First-principles data

compound, space group, system, method, remark, result
bare wurtzite ZnO(10-10), -, "surface O atom (bonded to 2 Zn, and to Hf of the adsorbate; 0.1 Å below the adsorbate-free surface's top heavy atom) beside the adsorbed product of the step HfCl3* → HfCl2* + Cl* (earlier: HfCl4 dissociates at its bond to Cl), coverage 0.75 per nm²", r2SCAN+rVV10, the product may have lower forms, shortest bond length O-Zn 1.98 Å; longest bond length O-Zn 2.00 Å; bond length O-Hf (to the adsorbate) 1.93 Å
gaseous Ti(SiH3)(CH3)Cl2, -, -, ωB97X-D3(BJ), -, dipole moment 1.67 D
gaseous ScBr, -, name: scandium monobromide, ωB97M-V//ωB97X-D3(BJ), -, Sc 4s share of the extra electron's orbital in the relaxed anion 79 %; share of the extra electron's orbital in the relaxed anion that lies outside the free atoms' occupied shells 15 %; root-mean-square radius of the extra electron's orbital in the relaxed anion 2.6 Å
aqueous-phase Si–Si bond scission by water (aided by NH3) in the Si(SiH3)(OH)2-SiH3 cluster model of Si, -, "associative attack at 1 molar etchant, with 3 more water molecules included explicitly", B3LYP-D4/C-PCM, this method missed its lab check, Gibbs energy rise at 25 °C (between the two points that set ωB97M-V's barrier) 58.2 kJ/mol
gaseous ScCl3(SMe2)⁻, -, "doublet, anion of: trichloro(dimethyl sulfide)scandium", ωB97X-D3(BJ), -, shortest Sc-Cl distance (center to ligand) 2.417 Å; longest Sc-Cl distance (center to ligand) 2.457 Å; Sc-S distance 2.672 Å; smallest Cl-Sc-Cl angle 113 degrees; largest Cl-Sc-Cl angle 124 degrees; smallest Cl-Sc-S angle 82 degrees
gas-phase dissociation C2HCl3⁻ → CHClCCl⁻ (as loosely held pieces) + Cl, -, parent molecule: trichloroethylene, ωB97M-V//ωB97X-D3(BJ), not checked against measurements, dissociation energy at 0 K 1.32 eV
α-cristobalite SiO2(101) with 4.9 single silanols per nm², -, "Ti atom (bonded to 4 F, and to 2 O of the surface) of intact adsorbed TiF4, coverage 0.61 per nm²", r2SCAN on r2SCAN+rVV10 geometries, "less sure, as electrons probably drifted into a level that the hole pulls down", "Bader charge of Ti (with the core hole, counting its charge) 2.29 e; adsorbate's gain of Bader electrons with the core hole (which overstates the charge transfer) 0.37"
near-interface N dangling bond back-bonded to two Si and one Ga for Si3N4 on polar Al0.25Ga0.75N faces, -, "1.1 Å into the amorphous Si3N4 from interface 1, the metal face, (0001), of Al0.25Ga0.75N against Si3N4, total charge 0, reaction: N• + H2 → N-H + H", LC-ωPBE, "one path at one site in one model; the released atom ends up bonded, not free; not checked against measurements", forward barrier 0.16 eV; reverse barrier 2.07 eV; reaction energy (final less initial state) -1.91 eV
"(Mg, Nb)-codoped w-GaN with Mg on 25% and Nb on 12.5% of cation sites", -, "stress-free, single Ga30Mg12Nb6N48 special quasirandom structure, collective polarization reversal through the hexagonal-BN-like intermediate", PBEsol, not checked against measurements, "switching barrier 190.6 meV per formula unit; energy of the reversed state relative to the start, with the dopants left in place 1.1 meV per formula unit; spontaneous polarization (half the charge switched along c) 124.8 μC/cm²"
YSi, Cmcm, stoichiometric crystal, PBEsol + transition-state theory with r2SCAN vibrations, the same calculation in r2SCAN missed its lab check on diffusion in compounds; a lower path may exist, Arrhenius activation energy at 300 °C of the net-transport (not tracer) diffusivity of Y (along a) 4.42 eV; log10 of the net-transport (not tracer) diffusivity of Y in cm²/s at 100 °C (along a) -60.4; log10 of the net-transport (not tracer) diffusivity of Y in cm²/s at 300 °C (along a) -39.5; log10 of the net-transport (not tracer) diffusivity of Y in cm²/s at 400 °C (along a) -33.7
*Ti(NH3)Cl3 → *Ti(NH3)Cl2 + *Cl on the N/Ti-terminated TiN(100) facet, -, -, harmonic transition-state theory on optB88-vdW//rev-vdW-DF2, the same calculation in rev-vdW-DF2 missed its lab check on barriers; a lower minimum than the products' lies just after the saddle, "log10 of the backward rate constant in s⁻¹ (300 °C, per site at unit coverages) 10.7"
"4H-SiC(0001), with one OH on each top Si atom", -, "etch step (*C)3Si(OH) + H2O(g) → (*C)2Si(OH)2 + *CH (H2O breaking the Si-C back bond), 0.98 nm² cell", r2SCAN+rVV10, on the hexagonally stacked one of this polytype's two terraces, length of the new Si-O bond in the product 1.63 Å; length of the new C-H bond in the product 1.08 Å
low-density amorphous InGaZnO4 (5.24 g/cm³), -, "O atom (bonded to 2 In and 1 Zn at 1.91 to 2.13 Å), defect-free, melt-quenched sample 8", HSE06 on r2SCAN geometries, such values missed their lab check; a learned potential made the glass, quadrupole coupling C_Q of ¹⁷O 2.75 MHz
monoclinic HfO2, P21/c, "Ti on Hf's site next to a vacancy of O, charge -1, spin 1/2, on the O site with 3 Hf at a mean 2.08 Å, about C1 symmetry, nucleus: Hf with 7 O at 2.05 to 2.24 Å, 3.55 Å from the atom with the most spin", PBEsol on HSE06 geometries, -, net spin on the atom (in its Voronoi cell) 0.007 electrons
bare Ru(0001), -, "I atom (bonded to Hf, and to 3 Ru of the surface; one of 2 alike) of intact adsorbed HfI4, coverage 0.99 per nm²", r2SCAN on r2SCAN+rVV10 geometries, "partly dissociated, with a bond stretched by over 18%", "Bader charge of I (ground state) -0.31 e; Bader charge of I (with the core hole, counting its charge) -0.02 e; adsorbate's gain of Bader electrons with the core hole (which overstates the charge transfer) 0.81"
3-layer WSe2 slab with the stacking sequence AbA BcB CaC, -, "bottom-up stacking notation, uppercase anions, clamped-ion calculation with symmetric dual-gate doping and 300 K carriers", rev-vdW-DF2 with spin-orbit coupling, not checked against measurements, share of the carriers on layer 1 from the bottom with 0.3×10¹³ holes per cm² 0.08; share of the carriers on layer 2 from the bottom with 0.3×10¹³ holes per cm² 0.28; share of the carriers on layer 3 from the bottom with 0.3×10¹³ holes per cm² 0.64; share of the carriers on layer 1 from the bottom with 0.3×10¹³ electrons per cm² 0.39; share of the carriers on layer 2 from the bottom with 0.3×10¹³ electrons per cm² 0.44; share of the carriers on layer 3 from the bottom with 0.3×10¹³ electrons per cm² 0.16
wet-etch reaction in which liquid water breaks the Si-Si bond of silicon modeled as a SiH2(OH)-SiH2OH cluster, -, "associative route in pure H₂O, 3 explicit waters in addition to the reactants", PBE0-D3(BJ)/SMD//B3LYP-D4, this method missed its lab check; the change with temperature is unreliable, "log10 of the Eyring rate per bond in s⁻¹ (80 °C, in pure water) -4.3; log10 of the Eyring rate per bond in s⁻¹ (160 °C, in pure water) -2.7"
gaseous Ge(SiH3)2, -, name: bis(silyl)germanium, r2SCAN-D4//ωB97X-D3(BJ), not checked against measurements, adiabatic ionization energy 7.71 eV; vertical electron affinity 1.92 eV; adiabatic electron affinity 2.18 eV; anion vertical detachment energy 2.31 eV
non-crystalline SiC hydrogenated to 42 at.% H (cell formula Si40C44H60), -, "one NO molecule, in the limiting constriction of one cell, whose centre lies 1.54 Å from the nearest atom of the undistorted network, shortest contact 1.98 Å for O···H", r2SCAN+rVV10, "the glass is a bond-switching model; the search can miss sites where the gas takes an electron or reacts; for the intact gas, which may also react with the glass", length of the hop over the barrier 3.0 Å; largest net move of an atom of the glass in the hop over the barrier 0.7 Å; barrier of that single hop from its shallower side (at coarser settings) 0.03 eV; barrier of that single hop from its deeper side (at coarser settings) 1.59 eV
one Li atom on free-standing monolayer 1H-NbS2 with one S vacancy in the upper face, -, -, r2SCAN+rVV10 on rev-vdW-DF2 geometries, "not checked against measurements; from below, a trap on the path costs more to leave; noisy, as this method makes the sheet falsely magnetic", barrier to pass through the sheet from where it lands (from above) 3.50 eV; barrier to pass through the sheet from where it lands (from below) 3.28 eV
Sn in place of one Si atom 5.1 Å below the Si-terminated PtSi(011) surface, -, axes b < a < c, rev-vdW-DF2, -, height of Sn above the clean surface's top atoms -5.07 Å; displacement of Sn from the lattice site 0.07 Å; distance from Sn to the nearest Pt 2.61 Å; distance from Sn to the nearest Si 2.99 Å; Bader charge of Sn 0.86 e; largest displacement of a host atom 0.22 Å
aqueous-phase [WOF3(OH)(H2O)], -, singlet with a distorted octahedral ligand arrangement, ωB97M-V/SMD//B3LYP-D4 with no outer waters, -, intrinsic atomic orbital charge on W 2.28 e; mean intrinsic atomic orbital charge per F ligand -0.53 e; intrinsic atomic orbital charge on the oxo ligand -0.56 e; intrinsic atomic orbital charge on the hydroxide ligand -0.29 e; intrinsic atomic orbital charge on the water ligand 0.15 e; intrinsic atomic orbital charge on the most positive H 0.443 e
"mixed adlayer of H2S, SH and H on sphalerite-structure ZnS(110), formed by adsorbing one molecule per top-layer Zn and dissociating a third of the molecules", -, "band of the wag of SH2 bonded to Zn (mixed with the bend of SH bonded to Zn; rock of SH2 bonded to Zn; the higher in wavenumber of 2 such; one mode per cell), simulation cell of 1.2 nm²", r2SCAN+rVV10, -, share of the named motion in the band 50 %
molybdenum, "Im-3m, no. 229", copper on the molybdenum sublattice at the γus configuration for (112) slip by 1/2[11-1], r²SCAN, not checked against measurements, "segregation energy (on the site nearest the fault plane, negative if bound) -0.799 eV"
the reaction NH3* + F* → NH2* + HF* on Rh(111) precovered with 6.0 N per nm², -, 1.01 nm² cell, rev-vdW-DF2, not checked against measurements; the layer rearranges into a lower form than its reference; the layer has a lower arrangement that the search missed, reaction energy (each species adsorbed separately) 0.50 eV
diamond cubic Si, Fd-3m, "Ta on Si's site, charge +1, Ta relaxed off the site, no free-carrier scattering, 1e20 defects/cm³", r2SCAN + T-matrix and Boltzmann transport, this method missed its lab check on dopants that give free carriers, lattice thermal conductivity at 300 K (with only the defect's mass change) 61.1 W/(m K); lattice thermal conductivity at 300 K (with only the defect's force-constant change) 77.5 W/(m K)
the reaction CH3CHCHC* → CH2CHCHC* + H* on Si-terminated C49-TiSi2(021) (axes a < c < b), -, -, optB88-vdW//rev-vdW-DF2, the same calculation in rev-vdW-DF2 missed its lab check, activation barrier from the adsorbed reactant 1.49 eV
electron-induced dipolar dissociation of gaseous YI2(OH) into YI2⁺ and OH⁻, -, -, ωB97M-V//ωB97X-D3(BJ), not checked against measurements, thermochemical threshold energy at 0 K 10.46 eV
product complex of the gas-phase abstraction WH2Cp2 + OH → WHCp2 + H2O, -, doublet spin state, ωB97X-D3(BJ), -, W-H distance (bond that the reaction breaks) 2.73 Å; W-H Mayer bond order (bond that the reaction breaks) 0.00; O-H distance (bond that the reaction forms) 0.98 Å; O-H Mayer bond order (bond that the reaction forms) 1.01
electron-induced dipolar dissociation of gaseous GeCl2(PH3) into Cl⁻ and GeCl(PH3)⁺, -, -, B2GP-PLYP-D3(BJ)//ωB97X-D3(BJ), not checked against measurements, thermochemical threshold energy at 0 K 6.94 eV
nickel monosilicide, "Pnma, no. 62", "interstitial H (H_i), ground-state configuration, H adjacent to 3 Ni and 2 Si", r²SCAN, -, Bader charge of H -0.29 e; Bader volume of H 3.2 Å³
NH2/Mo5Si3(110) adlayer system with Si termination, -, A = 1.01 nm², rev-vdW-DF2, -, work function (1.0 per nm²) 4.53 eV; mean Bader charge per adsorbate (1.0 per nm²) -0.44 e; work function (4.0 per nm²) 3.52 eV; mean Bader charge per adsorbate (4.0 per nm²) -0.54 e; work function (6.0 per nm²) 3.13 eV; mean Bader charge per adsorbate (6.0 per nm²) -0.62 e